Simulation summary

α-cristobalite SiO2(101) surface with 4.9 single silanol groups per nm², band of the Si-O stretch of OH bonded to Hf and Si (one mode per cell) at the reacting site after the step Hf-O-H* + TiCl4 → Hf-O-TiCl3* + HCl (earlier: HfCl4 binds at O-H and loses Cl as HCl, then H2O replaces the grafted group's Cl with OH, releasing HCl (three times)), slab model with a cell area of 1.6 nm² | r2SCAN+rVV10 (remark: the product may have lower forms; less sure, as it couples to atoms that were held) | share of the assigned vibration in the band: 78 %